Crystal, Space group, Case, Theory, Remark, Result
Ag3In, Pmmn, -, DFT-LDA, -, mean density of states in a window of roughly ±0.2 eV centred on EF 0.312 states/eV per atom
cubic RhNiAl₂, #225, "(110) slab, slab thickness = 12.4 Å", DFT (PBEsol), -, mean density of states in a window of roughly ±0.2 eV centred on EF 0.515 states/eV per atom
orthorhombic SrZnGa, #44, -, DFT (PBEsol), -, mean density of states in a window of roughly ±0.2 eV centred on EF 0.470 states/eV per atom; GH 30.64 GPa; polycrystalline Young's modulus (Hill) 75.08 GPa; Poisson's ratio (Hill) 0.225; longitudinal sound velocity vl (polycrystalline) 3.989 km/s; transverse wave speed cT in a polycrystalline solid 2.375 km/s
tetragonal Ag₄Cu, #123, "(110) slab, slab thickness = 4.0 Å", r2SCAN+D3(BJ), doubtful, mean density of states in a window of roughly ±0.2 eV centred on EF 0.369 states/eV per atom
hexagonal Y₃RuIn₃Ge₂, #189, -, r2SCAN meta-GGA, -, mean density of states in a window of roughly ±0.2 eV centred on EF 0.272 states/eV per atom
tetragonal Zr₄NbC₄, #87, -, HSE12s, -, mean density of states in a window of roughly ±0.2 eV centred on EF 0.426 states/eV per atom
orthorhombic GdRu₂B₂, #70, "(001) slab, slab thickness = 9.7 Å", r2SCAN meta-GGA, -, mean density of states in a window of roughly ±0.2 eV centred on EF 0.229 states/eV per atom; spin polarization near the Fermi level 5.64 %; highest spin moment of any atom 6.813 μ_B
CuIn5, I4/mcm, "(100) surface, 10.4 Å film", WC, -, mean density of states in a window of roughly ±0.2 eV centred on EF 0.442 states/eV per atom